First-principles data

rhombohedral Al3Zn2Sb3Se2 (R3m); HSE; computed minimum direct energy gap 0.89 eV; density ρ 4.50 g/cc; formation energy with respect to competing phases 33 meV per atom
tetragonal Ir2KSb2 (I4/mmm); r2SCAN+rVV10; mean atomic volume 25 Å³/atom